gaseous RuFCl2, name: dichlorofluororuthenium by G0W0@ωB97X-D3(BJ)//ωB97X-D3(BJ) (remark: not checked against measurements) -> BE of occupied level 13 (levels counted from the highest, degeneracies grouped) 13.7 eV, BE of occupied level 14 (levels counted from the highest, degeneracies grouped) 13.9 eV, BE of occupied level 15 (levels counted from the highest, degeneracies grouped) 13.9 eV, BE of occupied level 16 (levels counted from the highest, degeneracies grouped) 14.5 eV, BE of occupied level 17 (levels counted from the highest, degeneracies grouped) 14.7 eV, BE of occupied level 18 (levels counted from the highest, degeneracies grouped) 15.0 eV
gaseous IrCp(CO)(NH3), name: ammine(carbonyl)(cyclopentadienyl)iridium by G0W0@ωB97X-D3(BJ)//ωB97X-D3(BJ) (remark: not checked against measurements) -> BE of occupied level 13 (levels counted from the highest, degeneracies grouped) 15.0 eV, BE of occupied level 14 (levels counted from the highest, degeneracies grouped) 17.5 eV, BE of occupied level 15 (levels counted from the highest, degeneracies grouped) 17.6 eV, BE of occupied level 16 (levels counted from the highest, degeneracies grouped) 17.9 eV, BE of occupied level 17 (levels counted from the highest, degeneracies grouped) 17.9 eV, BE of occupied level 18 (levels counted from the highest, degeneracies grouped) 18.1 eV
gaseous PtMe2(PMe3), name: dimethyl(trimethylphosphine)platinum by G0W0@ωB97X-D3(BJ)//ωB97X-D3(BJ) (remark: not checked against measurements) -> BE of occupied level 13 (levels counted from the highest, degeneracies grouped) 15.7 eV, BE of occupied level 14 (levels counted from the highest, degeneracies grouped) 18.3 eV, BE of occupied level 15 (levels counted from the highest, degeneracies grouped) 20.4 eV, BE of occupied level 16 (levels counted from the highest, degeneracies grouped) 21.6 eV, BE of occupied level 17 (levels counted from the highest, degeneracies grouped) 22.9 eV, BE of occupied level 18 (levels counted from the highest, degeneracies grouped) 24.7 eV
gaseous TaCl5(CO), name: carbonylpentachlorotantalum by G0W0@ωB97X-D3(BJ)//ωB97X-D3(BJ) (remark: not checked against measurements) -> BE of occupied level 13 (levels counted from the highest, degeneracies grouped) 25.5 eV, BE of occupied level 14 (levels counted from the highest, degeneracies grouped) 37.3 eV
gaseous Si(OEt), name: ethoxosilicon by G0W0@ωB97X-D3(BJ)//ωB97X-D3(BJ) (remark: not checked against measurements) -> BE of occupied level 13 (levels counted from the highest, degeneracies grouped) 24.6 eV, BE of occupied level 14 (levels counted from the highest, degeneracies grouped) 31.4 eV
gaseous MoClBr3, name: tribromochloromolybdenum by G0W0@ωB97X-D3(BJ)//ωB97X-D3(BJ) (remark: not checked against measurements) -> BE of occupied level 13 (levels counted from the highest, degeneracies grouped) 25.2 eV
gaseous SiHClBr, name: bromochlorosilyl radical by G0W0@ωB97X-D3(BJ)//ωB97X-D3(BJ) (remark: not checked against measurements) -> BE of occupied level 13 (levels counted from the highest, degeneracies grouped) 25.9 eV
gaseous MnO2Cl, name: chlorodioxomanganese by G0W0@ωB97X-D3(BJ)//ωB97X-D3(BJ) (remark: not checked against measurements; a ground state's spin is unsure) -> BE of occupied level 13 (levels counted from the highest, degeneracies grouped) 14.9 eV, BE of occupied level 14 (levels counted from the highest, degeneracies grouped) 15.1 eV, BE of occupied level 15 (levels counted from the highest, degeneracies grouped) 15.2 eV, BE of occupied level 16 (levels counted from the highest, degeneracies grouped) 15.6 eV, BE of occupied level 17 (levels counted from the highest, degeneracies grouped) 15.7 eV, BE of occupied level 18 (levels counted from the highest, degeneracies grouped) 16.1 eV
gaseous ReBr4, name: rhenium tetrabromide by G0W0@ωB97X-D3(BJ)//ωB97X-D3(BJ) (remark: not checked against measurements) -> BE of occupied level 13 (levels counted from the highest, degeneracies grouped) 13.0 eV, BE of occupied level 14 (levels counted from the highest, degeneracies grouped) 13.3 eV, BE of occupied level 15 (levels counted from the highest, degeneracies grouped) 13.4 eV, BE of occupied level 16 (levels counted from the highest, degeneracies grouped) 13.8 eV, BE of occupied level 17 (levels counted from the highest, degeneracies grouped) 14.2 eV, BE of occupied level 18 (levels counted from the highest, degeneracies grouped) 24.3 eV
gaseous Cr(CO)4, name: tetracarbonylchromium by G0W0@ωB97X-D3(BJ)//ωB97X-D3(BJ) (remark: not checked against measurements) -> BE of occupied level 13 (levels counted from the highest, degeneracies grouped) 34.7 eV
gaseous HfCl3(NMe2), name: trichloro(dimethylamido)hafnium by G0W0@ωB97X-D3(BJ)//ωB97X-D3(BJ) (remark: not checked against measurements) -> BE of occupied level 13 (levels counted from the highest, degeneracies grouped) 16.2 eV, BE of occupied level 14 (levels counted from the highest, degeneracies grouped) 16.6 eV, BE of occupied level 15 (levels counted from the highest, degeneracies grouped) 20.7 eV, BE of occupied level 16 (levels counted from the highest, degeneracies grouped) 23.7 eV, BE of occupied level 17 (levels counted from the highest, degeneracies grouped) 24.5 eV, BE of occupied level 18 (levels counted from the highest, degeneracies grouped) 28.0 eV
gaseous ZrCp(OH)3, name: (cyclopentadienyl)trihydroxozirconium by G0W0@ωB97X-D3(BJ)//ωB97X-D3(BJ) (remark: not checked against measurements) -> BE of occupied level 13 (levels counted from the highest, degeneracies grouped) 27.2 eV, BE of occupied level 14 (levels counted from the highest, degeneracies grouped) 29.2 eV, BE of occupied level 15 (levels counted from the highest, degeneracies grouped) 37.0 eV
gaseous Rh(cod), name: (1,5-cyclooctadiene)rhodium by G0W0@ωB97X-D3(BJ)//ωB97X-D3(BJ) (remark: not checked against measurements) -> BE of occupied level 13 (levels counted from the highest, degeneracies grouped) 12.7 eV, BE of occupied level 14 (levels counted from the highest, degeneracies grouped) 13.7 eV, BE of occupied level 15 (levels counted from the highest, degeneracies grouped) 14.2 eV, BE of occupied level 16 (levels counted from the highest, degeneracies grouped) 14.5 eV, BE of occupied level 17 (levels counted from the highest, degeneracies grouped) 15.2 eV, BE of occupied level 18 (levels counted from the highest, degeneracies grouped) 16.2 eV
gaseous OsOCl4, name: tetrachlorooxoosmium by G0W0@ωB97X-D3(BJ)//ωB97X-D3(BJ) (remark: not checked against measurements) -> BE of occupied level 13 (levels counted from the highest, degeneracies grouped) 26.1 eV, BE of occupied level 14 (levels counted from the highest, degeneracies grouped) 31.6 eV
gaseous RuCl2(CO)3, name: tricarbonyldichlororuthenium by G0W0@ωB97X-D3(BJ)//ωB97X-D3(BJ) (remark: not checked against measurements) -> BE of occupied level 13 (levels counted from the highest, degeneracies grouped) 36.4 eV
gaseous BF2(NH3), name: amminedifluoroboron by G0W0@ωB97X-D3(BJ)//ωB97X-D3(BJ) (remark: not checked against measurements) -> BE of occupied level 13 (levels counted from the highest, degeneracies grouped) 36.8 eV